[PBEsol on HSE06 geometries] 4H-silicon carbide, interstitial H atom paired with vanadium incorporated on the Si sublattice, 4H polytype, charge -2, spin 1, on the quasi-cubic site of Si, about Cs symmetry, nucleus: V with 1 H at 1.70 Å and 4 C at 2.05 to 2.10 Å, part of the defect and with the most spin (remark: transition-metal guests' couplings missed their lab check; the orbital term is left out, and may be large): isotropic part of the ⁵¹V A tensor = -63.3 MHz, A_dip(⁵¹V) (A_∥ = A_iso + 2A_dip) = 11.9 MHz